{"compound": "hydroxyl-terminated α-Al2O3(1-102) (4.1 terminal + 4.1 bridging OH per nm²)", "system": "ordered monolayer of the aminosilane C14H16F17NSi (O-H* + R-SiMe2(NMe2) → O-SiMe2R* + HNMe2, R = 1H,1H,2H,2H-perfluorodecyl)", "method": "optB88-vdW on rev-vdW-DF2 geometries", "remark": "not checked against measurements; a small difference, which magnifies errors", "differential reaction energy per molecule from 2.05 to 2.74 molecules/nm² (negative = favorable) [eV]": -1.6}
{"compound": "bare monoclinic ZrO2(001)", "system": "ordered monolayer of the sulfonic acid C6H6O3S (R-SO3H → RSO3* + H*, R = phenyl, H* on a surface anion)", "method": "rev-vdW-DF2", "remark": "not checked against measurements; the surface may rebuild to a lower form; a small difference, which magnifies errors; at one density or more, includes a rearrangement of the surface", "differential reaction energy per molecule from 2.48 to 3.73 molecules/nm² (negative = favorable) [eV]": -2.4}
{"compound": "clean rutile TiO2 (110) surface", "system": "ordered monolayer of the alcohol C8H18O (R-OH → RO* + H*, R = octyl, H* on a surface anion)", "method": "BEEF-vdW on rev-vdW-DF2 geometries", "remark": "not checked against measurements; sensitive to the slab's thickness; a small difference, which magnifies errors; at one density or more, protons moved, so the layer isn't quite the equation's product", "differential reaction energy per molecule from 2.61 to 3.49 molecules/nm² (negative = favorable) [eV]": -1.5, "differential reaction energy per molecule from 3.49 to 5.23 molecules/nm² (negative = favorable) [eV]": -0.4}
{"compound": "pristine Ag(111)", "system": "ordered monolayer of the carboxylic acid C13H23F3O2 (R-COOH → RCOO* + ½ H2, R = 12,12,12-trifluorododecyl)", "method": "BEEF-vdW on rev-vdW-DF2 geometries", "remark": "not checked against measurements; a small difference, which magnifies errors", "differential reaction energy per molecule from 3.47 to 3.97 molecules/nm² (negative = favorable) [eV]": -0.9, "differential reaction energy per molecule from 3.97 to 4.63 molecules/nm² (negative = favorable) [eV]": 0.2}
{"compound": "bare Ir(111)", "system": "ordered monolayer of the thiol C11H25NS (R-SH → RS* + ½ H2, R = 11-aminoundecyl)", "method": "BEEF-vdW on rev-vdW-DF2 geometries", "remark": "not checked against measurements; a thicker slab probably binds a little more strongly; a small difference, which magnifies errors", "differential reaction energy per molecule from 3.93 to 4.49 molecules/nm² (negative = favorable) [eV]": -2.0, "differential reaction energy per molecule from 4.49 to 5.24 molecules/nm² (negative = favorable) [eV]": -2.3}
{"compound": "clean NiAl(110)", "system": "ordered monolayer of the alcohol C12H26O (R-OH → RO* + ½ H2, R = dodecyl)", "method": "rev-vdW-DF2", "remark": "not checked against measurements; a small difference, which magnifies errors", "differential reaction energy per molecule from 3.46 to 4.33 molecules/nm² (negative = favorable) [eV]": -2.3}
{"compound": "clean AlN(10-10)", "system": "ordered monolayer of the phosphonic acid C7H9O3P (R-PO(OH)2 → RPO3H* + H*, R = benzyl, H* on a surface anion)", "method": "optB88-vdW on rev-vdW-DF2 geometries", "remark": "not checked against measurements; a small difference, which magnifies errors; at one density or more, protons moved, so the layer isn't quite the equation's product; at one density or more, the molecules pull a cation off the surface, and may etch it", "differential reaction energy per molecule from 3.24 to 4.32 molecules/nm² (negative = favorable) [eV]": -3.5}
{"compound": "pristine Pt(111)", "system": "ordered monolayer of the phosphonic acid C11H26NO3P (R-PO(OH)2 → RPO3H* + ½ H2, R = 11-aminoundecyl)", "method": "BEEF-vdW on rev-vdW-DF2 geometries", "remark": "not checked against measurements; a small difference, which magnifies errors; at one density or more, includes a rearrangement of the surface", "differential reaction energy per molecule from 4.28 to 5.00 molecules/nm² (negative = favorable) [eV]": 0.7}
{"compound": "clean RuAl(110)", "system": "ordered monolayer of the carboxylic acid C13H23F3O2 (R-COOH → RCOO* + ½ H2, R = 12,12,12-trifluorododecyl)", "method": "optB88-vdW on rev-vdW-DF2 geometries", "remark": "not checked against measurements; r2SCAN+rVV10's magnetism here may be an artefact; a small difference, which magnifies errors", "differential reaction energy per molecule from 3.19 to 3.99 molecules/nm² (negative = favorable) [eV]": -2.9}
{"compound": "clean rutile SnO2 (110) surface", "system": "ordered monolayer of the carboxylic acid C12H24O2 (R-COOH → RCOO* + H*, R = undecyl, H* on a surface anion)", "method": "r²SCAN+rVV10 on rev-vdW-DF2 geometries", "remark": "not checked against measurements; sensitive to the slab's thickness; a small difference, which magnifies errors", "differential reaction energy per molecule from 2.33 to 3.11 molecules/nm² (negative = favorable) [eV]": -2.5}